Simulation summary

gas-phase reaction MoCl5(NCMe) → MoCl5 + MeCN, NCMe: acetonitrile
functional: a collision-limit estimate on ωB97M-V//PBE0-D3(BJ)
remark: not checked against measurements; at the collision or kT/h limit
upper bound on log10(k∞/s⁻¹) at 400 °C: 13.1

gas-phase reaction Ir(hfac)(C2H4)2 → Ir(C2H4)2 + hfac, hfac: hexafluoroacetylacetonato
functional: a collision-limit estimate on PBE0-D3(BJ)
remark: not checked against measurements
upper bound on log10(k∞/s⁻¹) at 200 °C: -21.2
upper bound on log10(k∞/s⁻¹) at 300 °C: -13.7
upper bound on log10(k∞/s⁻¹) at 400 °C: -8.4

gas-phase reaction Si(OMe)3(OtBu) → Si(OMe)2(OtBu) + OMe
functional: a collision-limit estimate on ωB97M-V//PBE0-D3(BJ)
remark: not checked against measurements
upper bound on log10(k∞/s⁻¹) at 200 °C: -38.0
upper bound on log10(k∞/s⁻¹) at 300 °C: -27.9
upper bound on log10(k∞/s⁻¹) at 400 °C: -20.8

gas-phase reaction IrCp(CO)(PH3) → IrCp(CO) + PH3
functional: a collision-limit estimate on CCSD(T)//PBE0-D3(BJ)
remark: not checked against measurements; a ground state's spin is unsure
upper bound on log10(k∞/s⁻¹) at 200 °C: -9.1
upper bound on log10(k∞/s⁻¹) at 300 °C: -4.3
upper bound on log10(k∞/s⁻¹) at 400 °C: -0.9

gas-phase reaction [MoCl4]2 → 2 MoCl4
functional: a collision-limit estimate on PBE0-D3(BJ)
remark: not checked against measurements; a ground state's spin is unsure
upper bound on log10(k∞/s⁻¹) at 200 °C: 12.9

gas-phase reaction Si(NMe2)3(NC4H8) → Si(NMe2)3 + NC4H8, NC4H8: pyrrolidino
functional: a collision-limit estimate on CCSD(T)//PBE0-D3(BJ)
remark: not checked against measurements
upper bound on log10(k∞/s⁻¹) at 200 °C: -24.6
upper bound on log10(k∞/s⁻¹) at 300 °C: -16.6
upper bound on log10(k∞/s⁻¹) at 400 °C: -11.0

gas-phase reaction GeH2Et2 → GeH2Et + Et
functional: a collision-limit estimate on ωB97M-V//PBE0-D3(BJ)
remark: not checked against measurements
upper bound on log10(k∞/s⁻¹) at 200 °C: -14.1
upper bound on log10(k∞/s⁻¹) at 300 °C: -8.1
upper bound on log10(k∞/s⁻¹) at 400 °C: -3.9

gas-phase reaction As(iPr)3 → As(iPr)2 + iPr
functional: a collision-limit estimate on PBE0-D3(BJ)
remark: not checked against measurements
upper bound on log10(k∞/s⁻¹) at 200 °C: -4.7
upper bound on log10(k∞/s⁻¹) at 300 °C: -0.4
upper bound on log10(k∞/s⁻¹) at 400 °C: 2.7